{"compound": "α-cristobalite SiO₂(101) with 4.9 F per nm², further modified by adding HF (0.6 per nm²)", "system": "recoil ejection of H from the surface, 6.58 eV primary knock-on atom H in the topmost position, 1 H–O bond to the slab, directed along the normal toward vacuum, 1.63 nm² cell, 0 K, one simulation", "method": "r2SCAN molecular dynamics", "force pulling the H back (at 1.6 fs) [eV/Å]": 5.50, "force pulling the H back (at 3.65 fs) [eV/Å]": 4.54, "force pulling the H back (at 6.97 fs) [eV/Å]": 1.37, "force pulling the H back (at 11.71 fs) [eV/Å]": 0.44, "force pulling the H back (at 17.71 fs) [eV/Å]": 0.10}